Simulation summary

crystal & space group & theory & result \\
\hline
tetragonal TaVFe$_{2}$Sb$_{2}$ & P$\bar{4}$m2, tetragonal & r²SCAN & formation energy -0.14 eV per atom \\
hexagonal WH$_{2}$ & P6$_{3}$mc, hexagonal & r²SCAN & volume 7.0 Å³ per atom \\
cubic Nb$_{6}$AlSb & Pm$\bar{3}$, cubic & r²SCAN & volume 17.9 Å³ per atom \\
orthorhombic LuSeF & Pmmn, orthorhombic & r2SCAN+D4 & magnetic moment 0.00 μB per atom \\